chalcopyrite MgSiP2 (space group I-42d), at 0.5 GPa; PET-OMAD-S (machine-learned potential); mean lattice thermal conductivity at 300 K 15.23 W/(m K); lattice thermal conductivity across the c axis at 300 K 15.66 W/(m K); lattice thermal conductivity along the c axis at 300 K 14.38 W/(m K); mean lattice thermal conductivity at 300 K with a single isotope of each element 15.51 W/(m K)
IMgNaTe (space group P3m1, No. 156); DD-r2SCANH; calculated smallest direct gap 4.330 eV
C2NNbZr2 (space group I4/mmm, No. 139); MACE-MPA-0 (machine-learned potential); elastic constant C44 146.7 GPa; Poisson's ratio (Hill average) 0.244; longitudinal speed of sound in a polycrystal 8.451 km/s; transverse speed of sound in a polycrystal 4.916 km/s; elastic Debye temperature 702.6 K
AlAsSZn (space group R3m, No. 160), +2% biaxial strain in the (10-10) plane; r²SCAN; calculated band gap 1.6 eV